DFT results

Task: estimate the PBE result for AlGaIn2O6 (R3).
Answer: mean electron effective mass 0.22 m_e

Task: estimate the PBEsol result for SnSi4Ge5 (I-4) (+1% uniaxial strain along [100]).
Answer: mean electron effective mass 0.26 m_e

Q: What does RPBE give for SnTiPbBaO6 (P42/mmc) (uniaxially strained by -1.6% along [001])?
A: The mean electron effective mass is 0.65 m_e.

Q: What does r2SCAN give for MoWS2Se2 (Pm) (+1.5% biaxial strain parallel to (001))?
A: The mean electron effective mass is 0.57 m_e.